Calculated properties

Sn₂Y (Cmcm), face: (0 1 0), rich: Y / r²SCAN / E_surf of the most favourable (010) termination at the Y-rich extreme 0.84 J m⁻²